crystal & symmetry & method & formation enthalpy [eV/atom] \\
\hline
Sc2AsPO6 & R3m & MS1 & -2.59 \\
Ta2VMoGa2 & P-4m2 & r2SCAN & -0.26 \\